Compound, Symmetry, System, Method, Result
NaAuTe, P63/mmc, "I substituting for Te, 1 in 8", GGA-PBEsol, "cell parameter a 4.643 angstrom; unit-cell parameter c 8.440 angstrom; ⟨d_NN⟩ (dopant site, 3-fold coordination) 3.245 angstrom; ΔV_atom/V_atom 1.018 %"
Y₃Fe₂, P6₃/m, -, GGA-PBEsol, near-E_F spin polarization -28.75 %